Simulation summary

clean W(110) surface after addition of 1.2 O/nm², recoil ejection of WO from the surface, kick along the outward normal to the group WO as a whole with ligands that it shared with its neighbours, which has 10 W-W and 2 O-W bonds to the surface and whose W lies 1.16 Å below the highest atom, 0.85 nm² cell at 0 K
functional: r²SCAN molecular dynamics
remark: not checked against measurements
outward kinetic energy left to the W once it has escaped (estimated after a recoil of 11.56 eV): 0.05 eV
outward kinetic energy left to the W once it has escaped (estimated after a recoil of 12.14 eV): 0.42 eV
outward kinetic energy left to the W once it has escaped (estimated after a recoil of 12.81 eV): 0.47 eV
outward kinetic energy left to the W once it has escaped (estimated after a recoil of 18.07 eV): 5.57 eV

amorphous SiO₂ slab bearing 4.1 OH per square nanometer of surface, band of the Hf-N stretch of N bonded to two C and Hf (mixed with the skeletal bend at N bonded to two C and Hf; the 3rd highest in wavenumber of 3 such; one mode per cell) at the reacting site after the step O-H* + Hf(NEtMe)4 → O-Hf(NEtMe)3* + HNEtMe, 1.5 nm² cell
functional: r²SCAN+rVV10
remark: one small patch, and a learned potential made the glass; the product may have lower forms
mean length of the stretching bonds: 2.100 Å
Cartesian force constant between the bond's two atoms (along the bond): 13.0 eV/Å²
share of the named motion in the band: 28 %

gas-phase dissociative electron attachment e⁻ + Ta(NtBu)Br → TaBr + NtBu⁻
functional: CCSD(T)//ωB97X-D3(BJ)
remark: not checked against measurements; includes a large, rough spin-orbit shift; a ground state's spin is unsure
thermochemical threshold energy at 0 K: 5.80 eV

interstitial Ga in amorphous Al₃O₃N, charge 0, mean over cells' lowest sites
functional: r2SCAN
remark: a learned potential made the glass; charge or spin leaves the guest in some cells
Bader charge of Ga: 0.35 e
net spin moment: 1 μB

the reaction Ir(C2H4)2(Cp)* → Ir(C2H4)(Cp)* + C2H4* on Ir(211) precovered with 7.7 CO per nm², 1.82 nm² cell
functional: RPBE//rev-vdW-DF2
remark: the clean surface was searched harder than the layer; it binds differently on the clean surface; the clean surface's value is doubtful
energy of the transition state less that on the clean surface, both relative to the gas: 4.05 eV

W₂C [No. 162], substitutional tantalum impurity at the tungsten site (Ta_W)
functional: PBEsol on r²SCAN geometries
remark: not checked against measurements
solution energy (against bulk Ta and bulk W): -1.03 eV

clean Co(0001), C atom (bonded to H and 2 N; C-N 1.33 to 1.35 Å) of intact adsorbed 1,2,4-triazole, coverage 1.19 per nm²
functional: r²SCAN ΔSCF on r²SCAN+rVV10 geometries
remark: its lab check passed, but had no case like this
core-level C 1s binding energy (from the Fermi level, calibrated to one measured line): 285.85 eV

monoclinic HfO2 [P21/c], Sn on Hf's site next to interstitial O, charge +1, spin 1/2, about C1 symmetry, nucleus: O with 1 Sn at 2.03 Å, 2 Hf at 2.08 to 2.13 Å and 1 O at 2.32 Å, 2.32 Å from the atom with the most spin
functional: r²SCAN on HSE06 geometries
remark: in a test radical the isotropic part was over 25% off the all-electron value
isotropic ¹⁷O hyperfine coupling a: -17.5 MHz
axial ¹⁷O hyperfine coupling b (A∥ = a + 2b): -14.2 MHz